At the HSE06 on r²SCAN geometries level, an O atom (bonded to 1 In, 1 Ga and 1 Zn at 1.84 to 2.05 Å) in low-density a-InGaZnO4 model with ρ = 5.24 g·cm⁻³ (pristine structure from quench run 7) (remark: such values missed their lab check; a learned potential made the glass) shows a quadrupole coupling C_Q of ¹⁷O of 4.98 MHz.